First-principles data

TaGeSi (space group P3$_{2}$12, trigonal), (0001) surface, slab thickness = 8.9 Å
functional: PBEsol
mean density of states in a window of roughly ±0.2 eV centred on E$_{F}$: 0.703 states/eV per atom

CaF2-type NiSi$_{2}$, (110) surface, slab thickness = 9.6 Å
functional: LDA
mean density of states in a window of roughly ±0.2 eV centred on E$_{F}$: 0.271 states/eV per atom

Ag$_{2}$Mo$_{3}$ (space group C2/m, monoclinic), (100) surface, slab thickness = 6.8 Å
functional: rev-vdW-DF2
mean density of states in a window of roughly ±0.2 eV centred on E$_{F}$: 1.112 states/eV per atom

BiAlW (space group I4mm, tetragonal), (100) surface, slab thickness = 5.3 Å
functional: WC
mean density of states in a window of roughly ±0.2 eV centred on E$_{F}$: 0.687 states/eV per atom